Formula  Space group  System  Method  Result
Hf2TiNbN4  Cmmm  -  PBEsol  longest distance from N to its first shell of neighbours 2.248 Å
Cr2MoCN2  Amm2  at 2 GPa  PBEsol  longest distance from N to its first shell of neighbours 2.108 Å; change in volume -0.530 %
In₂AlN₂As  Pm, #6  under biaxial strain of +0.8% in the (010) plane  PBEsol  longest distance from N to its first shell of neighbours 2.465 Å; strain normal to the (010) plane -0.729 %
Sc₅AlN₆  C2/m, #12  uniaxial [100] strain of +1%  PBE  longest distance from N to its first shell of neighbours 2.282 Å; mean transverse strain -0.181 %
TiMoN2  C2/m  +1.6% biaxial strain in the (100) plane  PBEsol  longest distance from N to its first shell of neighbours 2.185 Å; strain normal to the (100) plane -1.126 %
Y2Sc2AlInN6  P2/m  -3% biaxial strain in the (001) plane  r²SCAN  longest distance from N to its first shell of neighbours 2.361 Å; strain normal to the (001) plane 1.439 %
Mg7SiN6  Ibam  -  PBE  longest distance from N to its first shell of neighbours 2.234 Å
Zr₃AlN  Cmcm, #63  -  PBE  longest distance from N to its first shell of neighbours 2.311 Å
Hf3Nb5N8  Fmm2  -  PBEsol  longest distance from N to its first shell of neighbours 2.235 Å
TaNbN₂  Amm2, #38  uniaxial [100] strain of -1%  r²SCAN  longest distance from N to its first shell of neighbours 2.226 Å; mean transverse strain 0.195 %
YInAlN3  Imm2  at 16 GPa  r²SCAN  longest distance from N to its first shell of neighbours 2.367 Å; change in volume -6.997 %
Ti₆CN₅  P2/m, #10  under biaxial strain of +0.8% in the (001) plane  PBEsol  longest distance from N to its first shell of neighbours 2.139 Å; strain normal to the (001) plane -0.507 %